Relaxed structures from a DFT study of these cases:
- a P vacancy with added H near the interface of Al2O3 on In-terminated InP(001)
- a P vacancy near the interface of Al2O3 on In-terminated InP(001)

They can include metastable forms and reference structures, such as a clean host or a free molecule. Learned potentials proposed many of the starting structures, and made any amorphous part.

A periodic cell (Al58H3In56O98P47), relaxed in r2SCAN:
262
Lattice="11.8136 0 0 0 11.8136 0 0.3338 0.4991 31.6408" pbc="T T T"
In 6.449 5.731 0.003
In 0.51 0.151 0.074
In 8.981 3.066 0.144
O 7.875 10.867 0.123
In 2.755 3.324 0.232
In 11.509 6.301 0.169
In 6.048 0.064 0.427
In 8.913 9.24 0.9
In 2.925 9.1 0.994
P 4.497 4.793 1.535
P 7.386 1.812 1.688
P 10.263 4.671 1.691
P 1.519 1.744 1.823
P 1.336 7.437 1.84
P 7.285 7.516 1.754
P 10.624 10.81 1.841
P 4.521 10.671 2.03
In 5.867 3.311 3.126
In 8.938 0.337 3.178
In 11.789 3.225 3.181
In 3.038 6.103 3.208
In 8.817 6.123 3.238
In 11.833 9.143 3.297
In 2.944 0.358 3.384
In 5.945 9.021 3.355
P 4.505 1.824 4.725
P 10.321 1.812 4.733
P 1.505 4.663 4.667
P 7.34 4.681 4.722
P 10.322 7.624 4.691
P 7.466 10.613 4.658
P 4.381 7.623 4.768
P 1.508 10.596 4.782
In 5.963 0.268 6.145
In 11.842 6.166 6.141
In 11.792 0.288 6.176
In 2.962 3.235 6.193
In 8.834 3.243 6.212
In 5.901 6.165 6.212
In 8.884 9.132 6.176
In 2.956 9.134 6.259
P 1.467 1.767 7.644
P 10.34 4.729 7.644
P 7.377 7.681 7.645
P 7.381 1.745 7.681
P 4.417 4.703 7.684
P 1.451 7.646 7.677
P 4.459 10.642 7.65
P 10.327 10.621 7.661
In 2.953 0.301 9.106
In 5.891 3.222 9.148
In 11.797 3.237 9.123
In 2.94 6.179 9.143
In 8.865 6.213 9.113
In 11.779 9.132 9.137
In 5.906 9.151 9.132
In 8.857 0.274 9.156
P 4.408 1.753 10.62
P 10.331 1.772 10.616
P 1.448 4.716 10.61
P 7.37 4.747 10.578
P 4.423 7.663 10.591
P 10.307 7.669 10.632
P 7.362 10.621 10.621
P 1.439 10.658 10.558
In 8.837 3.28 12.049
In 2.911 9.166 11.985
In 5.909 0.304 12.104
In 11.781 0.263 12.097
In 2.924 3.242 12.069
In 5.906 6.209 12.092
In 11.819 6.21 12.098
In 8.81 9.137 12.107
P 7.369 1.838 13.536
P 4.413 4.708 13.529
P 1.415 7.803 13.506
P 4.382 10.588 13.476
P 1.458 1.775 13.58
P 10.312 4.743 13.578
P 7.375 7.641 13.614
P 10.226 10.666 13.563
In 11.427 2.917 14.916
In 2.847 6.198 14.85
In 11.563 9.069 15.033
In 5.847 9.167 14.996
In 2.933 12.028 14.981
In 8.811 0.397 15.086
In 5.87 3.256 15.053
In 8.884 6.195 15.158
H 1.574 5.235 15.616
P 4.575 1.513 16.425
P 4.479 7.491 16.448
P 1.322 10.622 16.386
P 7.173 10.803 16.457
P 7.426 4.582 16.603
P 10.445 1.513 16.719
P 10.448 7.508 16.683
In 2.815 8.968 17.532
In 8.778 9.162 17.483
In 3.061 2.934 17.752
In 6.332 6.424 17.931
In 8.876 2.943 18.11
In 1.907 5.41 18.287
In 6.034 0.369 18.447
O 1.482 7.477 18.357
O 7.252 8.125 18.561
In 1.103 11.668 18.693
O 1.594 1.864 18.896
O 7.76 1.39 19.154
O 4.548 3.247 19.219
O 2.738 10.298 19.177
H 9.511 4.006 19.315
O 8.609 10.213 19.371
O 3.476 5.918 19.724
O 4.343 0.665 19.783
Al 0.812 8.124 19.822
O 5.633 10.21 19.841
O 11.225 9.157 19.94
Al 7.131 9.278 19.908
O 0.803 4.528 19.952
O 6.133 5.813 19.979
Al 4.734 4.74 20.052
Al 1.146 2.819 20.303
Al 10.076 10.626 20.334
Al 4.009 10.816 20.315
O 11.64 11.599 20.305
Al 4.403 2.175 20.803
O 11.777 6.985 20.893
Al 7.957 1.386 20.96
O 11.411 2.413 21.023
O 2.241 8.263 20.955
O 6.253 2.133 21.187
Al 3.132 6.788 21.195
O 9.536 0.444 21.322
O 2.637 2.878 21.279
Al 0.461 5.428 21.412
O 7.168 8.227 21.389
O 4.786 3.991 21.649
Al 6.241 6.697 21.551
Al 10.844 8.371 21.637
O 8.521 3.032 21.729
O 9.52 9.626 21.714
Al 11.369 0.756 21.86
O 3.159 10.599 21.941
Al 10.25 3.217 22.136
O 2.145 5.612 22.133
O 4.578 6.903 22.148
Al 6.722 3.637 22.177
O 7.308 11.914 22.156
O 4.274 1.079 22.387
O 10.891 4.865 22.381
Al 2.117 9.223 22.497
O 1.243 0.879 22.586
Al 3.077 4.039 22.624
O 6.927 5.42 22.581
O 9.766 7.392 22.684
Al 8.384 8.599 22.739
O 0.312 9.102 22.672
Al 5.955 1.025 22.844
Al 8.937 11.487 23.022
Al 2.835 12.045 23.051
O 10.816 11.483 23.286
O 10.969 2.291 23.464
O 6.47 2.652 23.621
Al 10.206 5.992 23.637
O 2.827 8.075 23.702
O 1.589 3.719 23.771
O 4.127 4.731 23.908
O 8.485 9.99 23.926
Al 1.037 2.023 23.983
Al 3.78 6.543 24.006
Al 11.786 10.256 24.009
O 7.54 7.712 24.063
O 8.792 1.11 24.162
O 1.813 10.363 24.196
Al 7.189 6.015 24.278
O 8.897 5.192 24.467
O 6.13 0.405 24.614
O 2.773 1.219 24.569
O 11.677 6.349 24.579
Al 7.298 1.715 24.838
Al 1.144 5.096 24.877
O 5.274 6.84 24.881
Al 10.262 1.625 25.102
Al 2.385 8.961 25.184
Al 8.13 8.955 25.34
O 12.049 1.422 25.434
Al 5.02 4.52 25.409
O 6.751 4.76 25.449
O 2.57 5.968 25.385
O 10.98 9.57 25.414
O 6.332 9.565 25.622
O 9.412 7.602 25.774
Al 8.485 4.126 25.917
Al 11.332 7.768 25.864
O 10.179 3.317 25.983
Al 3.668 1.383 26.089
Al 5.385 8.16 26.069
Al 6.059 11.236 26.09
O 4.593 2.943 26.157
O 7.789 2.5 26.277
O 1.227 8.318 26.33
O 3.702 8.755 26.313
O 9.706 0.469 26.505
O 1.022 4.279 26.46
O 4.544 11.804 26.773
O 8.569 9.734 26.929
Al 10.247 10.525 26.894
Al 0.735 0.976 27.022
O 4.476 5.313 27.012
Al 11.388 3.593 27.249
Al 2.6 5.089 27.155
O 11.084 6.544 27.196
O 6.565 7.449 27.247
O 12.048 11.172 27.242
O 2.373 1.443 27.335
Al 9.316 6.652 27.253
O 6.915 12.093 27.429
O 8.644 5.05 27.454
Al 8.405 1.292 27.613
Al 2.576 8.101 27.708
Al 4.796 3.64 27.913
O 11.52 2.001 28.06
O 1.912 6.441 28.099
Al 5.546 6.325 28.258
Al 7.653 8.863 28.281
O 3.056 3.802 28.391
O 10.799 9.432 28.43
O 4.15 7.564 28.488
Al 5.365 12.167 28.549
O 6.151 4.625 28.64
Al 12.076 6.146 28.562
O 6.083 9.687 28.637
O 4.871 2.075 28.65
O 8.836 7.479 28.68
O 8.569 2.685 28.785
O 11.659 4.443 28.824
O 1.991 9.528 28.831
Al 0.397 10.373 28.78
Al 7.879 4.264 28.918
Al 3.053 1.926 28.966
O 9.2 12.129 29.053
Al 10.643 1.237 29.432
O 3.67 11.951 29.358
Al 5.149 8.555 29.56
Al 10.01 8.407 29.694
O 11.47 7.127 29.811
O 8.469 9.55 29.792
O 6.087 7.089 29.922
O 11.786 11.725 29.897
Al 3.002 10.5 29.966
Al 8.028 11.218 30.01
O 6.428 12.031 30.025
O 1.727 2.17 30.162
Al 0.556 3.51 30.184
O 8.114 4.859 30.616
O 10.903 2.499 30.736
O 4.144 9.362 30.707
H 4.28 2.986 30.898
O 1.272 4.764 31.196
O 10.371 8.448 31.446
O 2.083 10.831 31.419

A periodic cell (Al58H3In56O98P47, charge -1, net moment 1 μB), relaxed in r2SCAN:
262
Lattice="11.8136 0 0 0 11.8136 0 0.3338 0.4991 31.6408" pbc="T T T"
In 6.442 5.725 0.007
In 0.501 0.151 0.077
In 8.973 3.064 0.147
O 7.866 10.862 0.117
In 2.749 3.321 0.238
In 11.502 6.296 0.169
In 6.042 0.058 0.427
In 8.901 9.234 0.898
In 2.913 9.096 0.992
P 4.491 4.783 1.542
P 7.381 1.803 1.691
P 10.256 4.665 1.692
P 1.511 1.736 1.823
P 1.329 7.429 1.841
P 7.277 7.508 1.756
P 10.615 10.799 1.844
P 4.514 10.662 2.029
In 5.856 3.296 3.139
In 8.928 0.322 3.191
In 11.776 3.212 3.189
In 3.022 6.088 3.221
In 8.804 6.111 3.247
In 11.819 9.129 3.309
In 2.932 0.343 3.39
In 5.933 9.01 3.364
P 4.491 1.805 4.732
P 10.313 1.796 4.741
P 1.49 4.642 4.678
P 7.33 4.667 4.729
P 10.31 7.606 4.699
P 7.455 10.595 4.668
P 4.371 7.608 4.772
P 1.5 10.579 4.787
In 5.944 0.245 6.166
In 11.783 0.268 6.194
In 2.943 3.204 6.214
In 8.824 3.225 6.229
In 5.883 6.144 6.229
In 11.82 6.14 6.163
In 8.867 9.107 6.196
In 2.942 9.111 6.275
P 1.459 1.729 7.671
P 7.367 1.725 7.685
P 4.396 4.681 7.69
P 10.319 4.707 7.669
P 1.441 7.614 7.681
P 7.358 7.655 7.662
P 4.445 10.613 7.668
P 10.32 10.593 7.667
In 8.843 0.247 9.163
In 2.936 0.252 9.158
In 5.875 3.203 9.162
In 11.787 3.21 9.151
In 2.914 6.142 9.172
In 8.83 6.182 9.157
In 5.881 9.116 9.167
In 11.772 9.099 9.152
P 4.402 1.732 10.63
P 10.312 1.736 10.617
P 1.432 4.685 10.639
P 7.32 4.723 10.614
P 4.397 7.619 10.62
P 10.298 7.644 10.639
P 1.436 10.58 10.6
P 7.352 10.594 10.625
In 11.769 0.226 12.107
In 5.9 0.275 12.119
In 2.907 3.193 12.112
In 8.82 3.248 12.061
In 11.758 6.15 12.138
In 2.877 9.065 12.074
In 8.8 9.11 12.122
In 5.844 6.168 12.169
P 7.37 1.8 13.546
P 4.382 10.546 13.479
P 1.421 1.721 13.551
P 4.329 4.682 13.627
P 10.274 4.666 13.575
P 7.361 7.623 13.622
P 1.393 7.66 13.605
P 10.22 10.636 13.573
In 2.927 12.027 14.937
In 11.563 9.038 15.039
In 5.894 9.199 15.021
In 8.915 0.461 15.109
In 5.883 3.236 15.057
In 11.75 3.186 15.098
In 2.711 6.033 15.133
In 8.891 6.16 15.132
H 1.187 4.524 15.425
P 4.582 1.481 16.409
P 1.334 10.609 16.356
P 7.24 10.843 16.449
P 4.529 7.545 16.452
P 7.432 4.572 16.609
P 10.544 1.592 16.692
P 10.437 7.482 16.684
In 2.858 9.011 17.536
In 8.795 9.164 17.485
In 3.054 2.922 17.707
In 6.35 6.449 17.909
In 8.938 2.949 18.09
In 1.958 5.491 18.187
In 6.063 0.38 18.42
O 1.501 7.555 18.363
O 7.295 8.123 18.583
In 1.059 11.701 18.629
O 1.61 1.872 18.89
O 7.78 1.411 19.144
O 4.533 3.268 19.195
O 2.713 10.346 19.178
H 9.504 4.021 19.328
O 8.607 10.236 19.38
O 3.485 5.946 19.696
O 4.382 0.68 19.779
Al 0.826 8.179 19.822
O 5.619 10.196 19.838
O 0.842 4.569 19.892
O 11.215 9.184 19.945
Al 7.131 9.292 19.903
Al 4.739 4.763 20.02
O 6.141 5.83 19.969
Al 1.164 2.859 20.266
Al 10.075 10.653 20.327
Al 4.006 10.838 20.296
O 11.641 11.621 20.287
Al 4.412 2.201 20.774
Al 7.97 1.414 20.942
O 11.794 7.023 20.886
O 11.437 2.445 21.012
O 2.257 8.296 20.96
O 6.266 2.163 21.173
Al 3.14 6.811 21.168
O 9.55 0.478 21.32
O 2.642 2.901 21.265
Al 0.478 5.453 21.358
O 7.172 8.248 21.395
Al 6.244 6.715 21.532
O 4.794 4.019 21.625
Al 10.85 8.401 21.631
O 8.533 3.059 21.723
O 9.527 9.668 21.728
Al 11.385 0.777 21.832
O 3.171 10.631 21.944
Al 10.265 3.243 22.114
O 2.154 5.633 22.11
O 4.58 6.924 22.138
O 7.319 11.941 22.143
Al 6.731 3.665 22.156
O 10.912 4.892 22.347
O 4.283 1.124 22.376
Al 2.13 9.251 22.499
O 1.249 0.901 22.578
Al 3.088 4.063 22.6
O 6.937 5.445 22.57
O 9.772 7.418 22.676
Al 8.387 8.625 22.736
O 0.321 9.13 22.667
Al 5.966 1.057 22.819
Al 8.95 11.504 23.005
Al 2.85 12.087 23.029
O 10.829 11.516 23.284
O 10.977 2.33 23.459
O 6.482 2.682 23.606
Al 10.225 6.007 23.608
O 2.837 8.098 23.703
O 1.603 3.74 23.761
O 4.136 4.753 23.891
O 8.486 10.016 23.929
Al 1.039 2.049 23.967
Al 3.79 6.565 23.98
Al 11.794 10.28 24.004
O 7.549 7.733 24.066
O 8.801 1.128 24.152
O 1.813 10.377 24.206
Al 7.213 6.032 24.262
O 8.918 5.211 24.453
O 6.135 0.432 24.599
O 2.781 1.241 24.558
O 11.683 6.367 24.57
Al 7.307 1.738 24.817
Al 1.153 5.115 24.862
O 5.274 6.855 24.877
Al 10.271 1.642 25.084
Al 2.389 8.977 25.184
Al 8.135 8.976 25.337
O 12.057 1.443 25.424
Al 5.028 4.558 25.395
O 6.765 4.785 25.438
O 2.579 5.982 25.376
O 10.985 9.588 25.408
O 6.334 9.586 25.623
O 9.418 7.623 25.777
Al 8.495 4.143 25.905
Al 11.337 7.783 25.856
O 10.184 3.331 25.978
Al 3.676 1.409 26.075
O 4.599 2.973 26.143
Al 5.388 8.176 26.061
Al 6.063 11.262 26.072
O 7.793 2.517 26.264
O 1.231 8.332 26.331
O 3.706 8.771 26.315
O 1.026 4.297 26.449
O 9.713 0.485 26.496
O 4.55 11.829 26.762
O 8.574 9.751 26.929
Al 10.253 10.54 26.886
Al 0.743 0.992 27.01
O 4.483 5.337 27.007
Al 2.606 5.107 27.14
Al 11.396 3.606 27.239
O 11.09 6.557 27.19
Al 9.324 6.665 27.249
O 6.566 7.469 27.246
O 12.054 11.189 27.238
O 2.38 1.461 27.324
O 8.65 5.064 27.446
O 6.919 12.108 27.42
Al 8.41 1.306 27.599
Al 2.582 8.115 27.706
Al 4.801 3.659 27.898
O 11.527 2.014 28.052
O 1.919 6.455 28.094
Al 5.549 6.341 28.255
Al 7.659 8.875 28.277
O 3.061 3.819 28.378
O 10.808 9.442 28.424
O 4.153 7.58 28.492
Al 5.37 12.187 28.539
O 4.875 2.093 28.637
O 6.156 4.639 28.631
Al 12.083 6.158 28.555
O 6.095 9.699 28.65
O 8.841 7.489 28.677
O 8.574 2.697 28.772
O 11.665 4.454 28.816
O 1.998 9.544 28.828
Al 0.403 10.386 28.773
Al 7.884 4.275 28.909
Al 3.056 1.946 28.957
O 9.201 12.142 29.046
Al 10.646 1.248 29.421
O 3.676 11.966 29.351
Al 5.155 8.566 29.565
Al 10.017 8.417 29.689
O 11.48 7.138 29.807
O 8.482 9.562 29.785
O 6.087 7.094 29.925
O 11.786 11.735 29.892
Al 3.01 10.516 29.964
Al 8.028 11.229 30.002
O 6.432 12.051 30.017
O 1.727 2.18 30.15
Al 0.554 3.517 30.179
O 8.112 4.859 30.612
O 10.901 2.507 30.728
O 4.147 9.375 30.708
H 4.267 2.99 30.89
O 1.268 4.768 31.196
O 10.364 8.443 31.444
O 2.083 10.839 31.414

A periodic cell (Al58H3In56O98P47, charge -2), relaxed in r2SCAN:
262
Lattice="11.8136 0 0 0 11.8136 0 0.3338 0.4991 31.6408" pbc="T T T"
In 6.443 5.722 0.01
In 0.494 0.151 0.079
In 8.974 3.063 0.146
O 7.858 10.857 0.11
In 2.749 3.317 0.237
In 11.5 6.298 0.169
In 6.039 0.063 0.423
In 8.9 9.236 0.895
In 2.913 9.105 0.998
P 4.49 4.782 1.539
P 7.381 1.804 1.689
P 10.256 4.666 1.69
P 1.51 1.736 1.822
P 1.329 7.432 1.836
P 7.279 7.508 1.755
P 10.612 10.799 1.843
P 4.517 10.668 2.03
In 5.858 3.298 3.142
In 8.928 0.325 3.196
In 11.779 3.215 3.193
In 3.024 6.091 3.221
In 8.807 6.113 3.251
In 11.82 9.132 3.311
In 2.933 0.347 3.395
In 5.937 9.013 3.366
P 4.495 1.808 4.731
P 10.316 1.799 4.74
P 1.495 4.646 4.673
P 7.333 4.668 4.729
P 10.313 7.608 4.698
P 7.459 10.598 4.667
P 4.373 7.611 4.769
P 1.502 10.58 4.786
In 5.949 0.249 6.172
In 11.787 0.272 6.201
In 2.95 3.214 6.218
In 8.829 3.229 6.237
In 5.886 6.148 6.235
In 11.825 6.142 6.168
In 8.872 9.11 6.202
In 2.947 9.115 6.283
P 1.462 1.742 7.663
P 7.372 1.729 7.686
P 4.404 4.684 7.692
P 10.325 4.711 7.669
P 1.449 7.613 7.68
P 7.363 7.659 7.659
P 4.45 10.62 7.668
P 10.326 10.594 7.667
In 2.942 0.271 9.159
In 8.853 0.253 9.171
In 5.887 3.21 9.178
In 11.796 3.219 9.163
In 2.921 6.144 9.186
In 8.831 6.184 9.166
In 5.886 9.119 9.173
In 11.781 9.098 9.161
P 4.404 1.748 10.636
P 10.318 1.745 10.618
P 1.441 4.686 10.648
P 7.329 4.729 10.625
P 4.409 7.622 10.618
P 10.31 7.636 10.639
P 1.443 10.597 10.58
P 7.36 10.598 10.621
In 11.782 0.234 12.109
In 5.908 0.286 12.12
In 8.842 3.266 12.084
In 2.88 9.08 12.061
In 8.812 9.108 12.12
In 2.924 3.213 12.152
In 11.769 6.15 12.168
In 5.832 6.16 12.196
P 7.369 1.816 13.546
P 4.406 10.541 13.465
P 1.433 1.71 13.558
P 10.324 4.63 13.613
P 7.379 7.62 13.615
P 1.414 7.684 13.579
P 10.22 10.649 13.562
P 4.296 4.734 13.673
In 2.951 12.013 14.933
In 5.864 3.256 15.05
In 11.581 9.042 15.011
In 5.929 9.216 15.025
In 8.906 0.461 15.107
In 8.912 6.148 15.124
In 11.81 3.138 15.204
In 2.626 6.068 15.254
H 1.169 4.498 15.505
P 1.355 10.59 16.346
P 4.577 1.494 16.403
P 4.575 7.591 16.429
P 7.263 10.845 16.46
P 7.437 4.571 16.602
P 10.525 1.539 16.715
P 10.453 7.49 16.664
In 2.878 8.997 17.545
In 8.809 9.157 17.49
In 2.976 2.908 17.679
In 6.347 6.46 17.887
In 8.94 2.946 18.079
In 1.962 5.492 18.097
In 6.051 0.429 18.37
O 1.507 7.567 18.378
O 7.341 8.089 18.599
In 1.04 11.666 18.62
O 1.618 1.801 18.935
O 7.774 1.415 19.14
O 4.517 3.227 19.179
O 2.693 10.326 19.192
H 9.511 4.012 19.321
O 8.59 10.226 19.395
O 3.481 5.927 19.668
O 4.415 0.637 19.785
Al 0.823 8.175 19.828
O 0.835 4.551 19.879
Al 7.121 9.264 19.903
O 5.582 10.097 19.868
Al 4.728 4.734 19.981
O 6.13 5.81 19.951
O 11.193 9.159 19.951
Al 1.161 2.846 20.256
Al 10.06 10.633 20.329
Al 4.006 10.799 20.293
O 11.629 11.586 20.293
Al 4.404 2.18 20.749
Al 7.965 1.401 20.933
O 11.794 7.015 20.899
O 11.435 2.424 21.015
O 2.254 8.282 20.971
Al 3.14 6.792 21.136
O 6.26 2.147 21.168
O 9.543 0.467 21.323
O 2.637 2.885 21.267
Al 0.481 5.437 21.337
O 7.177 8.217 21.401
Al 6.233 6.693 21.512
O 4.794 4.015 21.604
Al 10.843 8.389 21.635
O 8.528 3.048 21.717
O 9.521 9.661 21.746
Al 11.382 0.753 21.817
O 3.163 10.621 21.955
Al 10.262 3.228 22.104
Al 6.717 3.654 22.137
O 2.158 5.622 22.1
O 4.572 6.915 22.13
O 7.313 11.929 22.142
O 10.915 4.878 22.335
O 4.277 1.122 22.369
Al 2.126 9.239 22.502
O 1.237 0.886 22.582
Al 3.092 4.052 22.583
O 6.937 5.432 22.558
O 9.766 7.405 22.685
Al 8.377 8.608 22.739
O 0.314 9.121 22.671
Al 5.96 1.053 22.802
Al 8.943 11.487 22.999
Al 2.847 12.088 23.017
O 10.821 11.512 23.293
O 10.967 2.337 23.469
O 6.479 2.676 23.595
Al 10.235 5.987 23.595
O 2.83 8.09 23.712
O 1.6 3.731 23.757
O 4.132 4.746 23.875
Al 3.781 6.556 23.948
O 8.471 10.003 23.934
Al 1.026 2.044 23.958
Al 11.788 10.272 24.005
O 7.534 7.717 24.076
O 8.794 1.113 24.152
Al 7.24 6.005 24.241
O 1.799 10.363 24.224
O 8.928 5.192 24.446
O 6.125 0.428 24.593
O 2.777 1.237 24.552
O 11.68 6.353 24.572
Al 7.3 1.733 24.804
Al 1.151 5.099 24.856
O 5.242 6.827 24.888
Al 10.266 1.63 25.076
Al 2.378 8.965 25.191
Al 8.123 8.963 25.339
O 12.052 1.436 25.422
Al 5.018 4.604 25.392
O 6.766 4.787 25.434
O 2.577 5.962 25.377
O 10.977 9.575 25.41
O 6.318 9.576 25.625
O 9.408 7.613 25.782
Al 8.49 4.131 25.904
Al 11.328 7.77 25.854
O 10.173 3.316 25.987
Al 3.675 1.422 26.062
O 4.587 2.998 26.135
Al 5.375 8.161 26.055
Al 6.054 11.258 26.063
O 7.78 2.507 26.257
O 1.221 8.317 26.34
O 3.696 8.76 26.327
O 1.016 4.288 26.448
O 9.709 0.474 26.496
O 4.546 11.838 26.756
O 8.564 9.741 26.93
Al 10.245 10.53 26.881
Al 0.742 0.983 27.003
O 4.475 5.348 27.023
Al 2.597 5.102 27.135
Al 11.391 3.593 27.238
O 11.081 6.546 27.191
O 12.051 11.181 27.238
O 2.378 1.462 27.315
Al 9.315 6.656 27.251
O 6.549 7.468 27.254
O 8.64 5.056 27.445
O 6.915 12.096 27.417
Al 8.403 1.299 27.591
Al 2.574 8.107 27.714
Al 4.794 3.662 27.89
O 11.526 2.002 28.052
O 1.911 6.445 28.098
Al 5.537 6.341 28.267
Al 7.649 8.868 28.277
O 3.053 3.815 28.376
O 10.801 9.435 28.423
O 4.139 7.578 28.515
Al 5.365 12.188 28.53
O 4.87 2.094 28.628
O 6.148 4.638 28.637
Al 12.074 6.147 28.554
O 8.832 7.481 28.678
O 6.09 9.698 28.66
O 8.559 2.69 28.767
O 11.658 4.443 28.816
O 1.99 9.539 28.836
Al 0.396 10.379 28.773
Al 3.051 1.944 28.948
Al 7.874 4.268 28.908
O 9.195 12.137 29.045
O 3.671 11.964 29.343
Al 10.643 1.237 29.418
Al 5.149 8.567 29.574
Al 10.009 8.412 29.686
O 11.468 7.125 29.806
O 8.476 9.557 29.783
O 6.084 7.096 29.932
O 11.78 11.725 29.894
Al 3.005 10.517 29.965
Al 8.017 11.223 29.995
O 6.425 12.055 30.013
O 1.725 2.173 30.146
Al 0.552 3.51 30.176
O 8.11 4.854 30.61
O 10.898 2.499 30.725
O 4.144 9.382 30.714
H 4.267 2.983 30.89
O 1.267 4.761 31.192
O 10.367 8.449 31.439
O 2.084 10.846 31.416
